Calculated properties

rhombohedral CrRhO3 [R-3, no. 148]; hybrid DFT (HSE06); volume per atom: 10.0 Å3/atom